Calculated properties

Within TASK on r2SCAN geometries, cubic BN (F-43m) with C/(C+N) = 1.56% (1.3×10²¹ cm⁻³) (without spin-orbit coupling, r2SCAN cell size and shape kept as before doping, periodically spaced neutral dopants, local point group 3m) (remark: not checked against measurements; another form is close in energy, and other methods may prefer it) is found to have a shift on doping of the fourth-lowest level into which the valence band edge splits (minority spin) of 0.922 eV and a spectral weight of the fourth-lowest level into which the valence band edge splits (minority spin) of 12 %.